DFT results

r2SCAN+rVV10 predicts that anti-Th3P4-type Nd4Sb3 has a formation energy from the elements of -1.27 eV atom⁻¹.

anisotropic Eliashberg theory in r2SCAN gives ScTaC (Pmmn) an anisotropic Eliashberg T_c (r2SCAN) of 0.0 K.

DD-RSH-CAM with spin-orbit coupling gives germanium (Ge) a computed energy by which the lowest direct gap exceeds the band gap with the DD-RSH-CAM functional of 0.12 eV.

Boltzmann equation in r2SCAN+U gives PrMn2O5 (Pbam, no. 55) (remark: without scattering by spins) a r2SCAN+U anisotropy ratio (max/min) of the lattice thermal conductivity at 300 K of 1.47, a smallest principal value of the r2SCAN+U lattice thermal conductivity tensor at 300 K of 10.71 W/(m K) and a directionally averaged κ_L at 300 K (BTE, r2SCAN+U) of 13.35 W/(m K).

DD-RSH-CAM with spin-orbit coupling gives Zn2SnSe4 (I-4, no. 82) a computed bandgap of 2.01 eV.

HSE06 hybrid DFT predicts that CuGaTeS (Cc) has a formation energy from the elements of -0.54 eV atom⁻¹.

Eliashberg theory (on r2SCAN's linear response, with PBEsol's spin-orbit correction) gives Ta5Se2 (I4/mmm, no. 139) an electronic heat capacity coefficient calculated with r2SCAN, after any correction for spin-orbit interaction of 20.83 mJ/(mol K²), a T_c (anisotropic Eliashberg, r2SCAN, any SOC correction included) of 5.8 K, an electron-phonon coupling strength of 0.77, a T_c (isotropic Migdal–Eliashberg) of 4.4 K, a relative spread of the superconducting gap over the Fermi surface (r2SCAN, with any SOC correction) of 74 % and a London magnetic penetration depth of the defect-free crystal (r2SCAN plus any SOC correction) of 80 nm.

r2SCAN meta-GGA predicts that ScAsO3 (R3m, no. 160) has an ε_∞ of 3.75, a frequency of the lowest-lying optic mode at the zone centre of 181 cm-1, a highest optical phonon frequency for q → 0 including the nonanalytic term of 765 cm-1 and a mean wavenumber of the polar vibrational modes of 371 cm-1.

GGA-PBEsol predicts that cadmium cyanamide (CdCN2) (R-3m, no. 166) has a fully quasi-harmonic average linear thermal expansivity at 300 K using the PBEsol functional of 11.9 ppm/K and a fraction of the positive contribution to thermal expansion canceled by modes with negative Grüneisen parameters at 300 K (PBEsol) of 3 %.

r2SCAN+rVV10 gives TlAsO2 (Pca21, no. 29) a formation energy from the elements of -1.17 eV atom⁻¹.

HSE06 hybrid DFT gives Zn2Si2SbAs3 (C2) a computed bandgap of 1.39 eV.

r2SCAN meta-GGA predicts that a Cu4Au3Al2(001) slab (P-1, no. 2) has an electron work function of 4.86 eV.